Calculated properties

A Ga atom (bonded to 5 O; to 4 O without the defect; 3.70 Å from the defect) at interstitial H (charge -1; as H on metal; nearest metals Ga at 1.6 Å, Zn at 1.8 Å, Ga at 3.0 Å, Ga at 3.1 Å and Ga at 3.2 Å) in amorphous gallium-zinc oxide (2:1 Ga:Zn) was studied in DFT (r2SCAN) (remark: such values missed their lab check; a learned potential made the glass; usually not the lowest form at this charge; includes a lasting rearrangement of the glass), where its C_Q(⁷¹Ga) equals 15.0 MHz and its asymmetry parameter of the nuclear quadrupole interaction equals 0.39. Within r2SCAN molecular dynamics, one impact of a neutral 15 eV Ar atom on Si(100)-(2×1) surface with all dimers doubly occupied by F (one per dimer atom) (incidence angle 0° from the normal, aiming point displaced 0.1 Å from the centre of the widest gap between the outermost atoms, closest approach of the incident line 1.89 Å to Si 1.2 Å down and 0.15 Å to Si 2.5 Å down from the top, substrate temperature 0 K, at the moment of largest force on the projectile) (remark: one trajectory, not a mean) is found to have a projectile force F_proj of 11.4 eV/Å, a separation between the projectile and its nearest Si neighbour of 1.90 Å, an instantaneous penetration depth of the projectile from the topmost host atom (negative above it) of 0.71 Å and an E_kin,proj of 4.23 eV. Within DFT (r2SCAN), F at the Σ11 (113)[1-10] symmetric tilt grain boundary in fcc Al (one solute atom per 0.93 nm²) (remark: not checked against measurements) is found to have a free-surface segregation energy from its most stable form, off the lattice sites beside an empty Al site, in bulk Al (negative if bound) (solute at its most stable site on either fracture surface) of -1.97 eV. Within DFT (PBEsol), random substitution of copper by indium in Cu (copper) [Fm-3m] (defect-to-lattice-site ratio 5.8:100) is found to have a root mean square deviation (RMSD) of atomic positions from the lattice sites of 0.10 Å and a largest principal strain against the perfect crystal at equal volume, in any cell, uncertain by up to 2 points of 0.3 %. Within hybrid DFT (HSE06), interstitial Si near the interface of SiO2 on Si(001) (model 3) (2.3 Å into amorphous SiO2 from interface 1, bonded to 2 O + 2 Si at charge +2 and to 3 Si at charge -2) (remark: one site in one model; the defect moves or rebonds away from this site; its depth differs with its charge; this method missed its lab check) is found to have an isotropic HFCC (29Si) of the atom with the largest spin population, charge state +1 of -332.0 MHz. the reaction NiCp(NO)* → Ni(cyclo[CCHCHCHCH])(NO)* + H* on Si-terminated NiSi2(111) precovered with 5.2 CH3 per nm² (cell cross-section 1.15 nm^2) was studied in optB88-vdW//rev-vdW-DF2 (remark: the same calculation in rev-vdW-DF2 missed its lab check on clean surfaces' barriers), where its energy barrier for the surface reaction from the adsorbed initial state equals 1.59 eV and its ETS relative to the gas-phase reactant equals 0.37 eV. Te on Ge's site in diamond-cubic Ge [Fd-3m] (neutral) was studied in DFT (PBEsol) (remark: from a small supercell, whose images affect the defect strongly), where its d_Te–Ge (4 nearest Ge) equals 2.72 Å. Within RPBE on rescaled r2SCAN geometries, the N–vacancy complex in Au (gold) [Fm-3m] (remark: not checked against measurements) is found to have a log10 of the vacancy concentration per host atom required to trap 50% of the N at 100 °C of -2.1, a log10 of the vacancy concentration per host atom required to trap 50% of the N at 400 °C of -1.5 and a log10 of the vacancy concentration per host atom required to trap 50% of the N at 800 °C of -1.3. Within rev-vdW-DF2//r2SCAN+rVV10, the reaction CoBr* + Cl* → CoClBr(g) at the added Co atom (originally bonded to 4 Cl) on CoCl2(10-14) with an extra CoCl2 formula unit (1.49 nm^2 surface supercell) (remark: not checked against measurements) is found to have a ΔE_des of the etch product of 1.29 eV. Within RPBE//rev-vdW-DF2, the surface reaction (CH3)2NNH2_ads → CH3N(CH2)NH2_ads + H_ads on Mo(110) with 5.3 × 10¹⁴ cm⁻² of preadsorbed I (cell cross-section 1.12 nm^2) (remark: the barrier may be too high, as the path starts above the reactants' lowest state) is found to have a ΔETS relative to the clean surface (gas-phase reference for both) of 1.61 eV. Within RPBE//rev-vdW-DF2, OH adsorbed on Ir(111) precovered with 3.9 CO per nm² (1.03 nm² cell) (remark: the same calculation in rev-vdW-DF2 missed its lab check on clean surfaces) is found to have an E_f (vs. H2O(g), H2(g)) of 0.79 eV and a change in adsorption energy relative to the clean surface (positive = weaker binding) of 0.12 eV. Within LAK on r2SCAN geometries, an O atom (bonded to 2 In and 1 Zn at 1.85 to 2.16 Å) in amorphous multicomponent oxide with In, Ga and Zn cations in a mole ratio of 2:3:1 (melt-quench model no. 6, without defects) (remark: such values missed their lab check; a learned potential made the glass) is found to have a C_Q (e²qQ/h) of ¹⁷O of 4.77 MHz. Within RPBE//rev-vdW-DF2, the splitting of adsorbed WCl6 into adsorbed WCl5 and one Cl adatom on the Si-terminated (112) face of tetragonal WSi2 precovered with chlorine at an areal density of 6.4 atoms/nm² (cell cross-section 1.24 nm^2) (remark: the surface itself rearranges; it may split as it lands; a ligand has nearly left the adsorbed molecule; the layer has a lower arrangement that the search missed; the barrier may be too high, as the path starts above the reactants' lowest state; the layer rearranges into a higher form than its reference, and a lower one may exist; may include a further rebuilding of the surface; the reactant is unbound in this method, so this means little) is found to have an energy barrier for the surface reaction from the adsorbed initial state of 0.87 eV. A Zn atom (bonded to 5 O at 1.96 to 2.42 Å) in amorphous gallium-zinc oxide (1:2 Ga:Zn) (melt-quench model no. 7, without defects) was studied in LAK on r2SCAN geometries (remark: such values missed their lab check; a learned potential made the glass), where its ⁶⁷Zn NMR quadrupolar coupling parameter C_Q equals -14.3 MHz. Ti diffusion along the Σ5 (001) twist GB in fcc Rh was studied in RPBE (remark: the same calculation in r2SCAN missed its lab check; may depend on the cell's width), where its Em^[310] (Ti interstitial/interstitialcy) equals 0.64 eV and its Em^[-130] (Ti interstitial/interstitialcy) equals 0.64 eV. Within PBEsol (partly with r2SCAN force constants) + T-matrix and Boltzmann transport, Ge on Zn's site in ZnInGaO4 [R3m] (ordered model, charge +2, no free-carrier scattering, 1e20 defects/cm³) (remark: the same calculation in r2SCAN missed its lab check on dopants that give free carriers; the real, disordered material conducts heat much less well) is found to have an average phonon-defect scattering rate at 1.5 THz due to the mass difference only of 0.0083 ns⁻¹. Within r2SCAN with semicore states, a Ga atom (bonded to 4 O at 1.81 to 1.87 Å) in amorphous indium-gallium oxide (1:1 In:Ga) (melt-quench model no. 8, without defects) (remark: such values missed their lab check; a learned potential made the glass) is found to have a C_Q(⁷¹Ga) of 25.7 MHz. Within a collision-limit estimate on CCSD(T)//PBE0-D3(BJ), the gas-phase reaction YMeCl2 → YCl2 + Me (remark: not checked against measurements) is found to have a log10(k∞,max/s⁻¹) at 200 °C of -14.3, a log10(k∞,max/s⁻¹) at 300 °C of -8.9 and a log10(k∞,max/s⁻¹) at 400 °C of -5.1. the aqueous cleavage of the Si-N bond of SiF3-N(SiH3)2 (a cluster model of silicon nitride) by water (no further explicit waters, etchant at 1 mol/L, associative path) was studied in DLPNO-CCSD(T)/CBS//B3LYP-D4 plus ωB97M-V/SMD solvation (remark: this method missed its lab check; the change with temperature is unreliable; ωB97M-V's Si-N barriers are far below those from measured etch rates), where its log10 k (Eyring, per bond, k in s⁻¹, 80 °C, pure water) equals -6.4 and its log10 k (Eyring, per bond, k in s⁻¹, 160 °C, pure water) equals -3.8. the gas-phase dissociation Si(tBu)Cl3 → Si(tBu)Cl2 + Cl was studied in CCSD(T)//ωB97X-D3(BJ) (remark: not checked against measurements), where its bond cleavage energy at 0 K equals 4.80 eV. Within ωB97M-V/SMD//B3LYP-D4, the third transition state in the aqueous cleavage of the Si-O bond of Si-OH at a bridgehead of the cage Si(OSiH2O)3SiH (a cluster model of SiO2) by H3PO4 (3 further explicit waters, etchant at 1 mol/L, associative path; at this point: Si-O breaks) is found to have a bond order (Wiberg) of the Si–O linkage to the departing fragment of 0.22, an IAO-derived charge of the silicon center of 1.89 e and an IAO-derived partial atomic charge on the O being displaced of -0.73 e. Within r2SCAN+rVV10, the band of the bend of OH bonded to Si (one mode per cell) at the reacting site before the step Mg-O-H* + Hf(NMe2)4 → Mg-O-Hf(NMe2)3* + HNMe2 (earlier: MgCp2 binds at O-H and loses Cp as CpH, then H2O replaces the grafted group's Cp with OH, releasing CpH) on low-cristobalite SiO2(101) (single-silanol coverage: 4.9 nm⁻²) (supercell cross-section 1.6 nm²) (remark: not checked against measurements; other bonds also changed, which the equation doesn't show) is found to have a per-cell infrared absorption intensity for light polarized normal to the surface of 28 km/mol. an O vacancy near the interface of HfO2/SiO2 on Si(001) (model 2) (0.5 Å into the amorphous SiO2 from interface 1, the upper (001) face of Si against SiO2, total charge 0, reaction: Si-Si + H2O → Si-OH + H-Si) was studied in hybrid DFT (HSE06) (remark: one path at one site in one model; the bonds that change differ from those named; not checked against measurements), where its EIS relative to neutral site + H2O(g) equals -0.23 eV, its ETS − E(site⁰) − E(H2O, gas) equals 2.34 eV and its final-state energy relative to the isolated neutral site and gas-phase H2O equals -0.06 eV. Within hybrid DFT (HSE06), an Al–P defect pair (Al_Si–P_Si) in zircon-type hafnium(IV) silicate (charge -1, spin 1/2, about C1 symmetry, nucleus: O with 1 P at 1.60 Å and 2 Hf at 2.24 to 2.27 Å, 1.6 Å from the atom with the most spin) (remark: this charge is never the stable one) is found to have a Np↑ − Np↓ in the atom's PAW sphere of 0.014 electrons.